Task: estimate the hybrid DFT (HSE06) result for antifluorite Rb2O (space group Fm-3m).
Answer: calculated Eg^dir 3.50 eV and calculated Eg^SOC 2.77 eV